DFT results

compound, symmetry, system, method, density of electronic states g(E) within roughly 0.2 eV on either side of the Fermi level [states/eV per atom]
HfTiPdCu, P4mm, "(110) surface, 6.8 Å film", DFT (r2SCAN), 0.773
Ca₂LaZn₂Ga₂, R3̄m, "(112̄0) surface, 8.8 Å film", DFT (r2SCAN), 0.587
ZrPdSn, P63/mmc, -, r2SCAN+D3(BJ), 0.652
Hf₄NbN₅, I4/m, -, hybrid DFT (HSE06), 0.205